Simulation summary

CuPt₃ (space group No. 139) / SOGGA / E_f: -0.07 eV atom⁻¹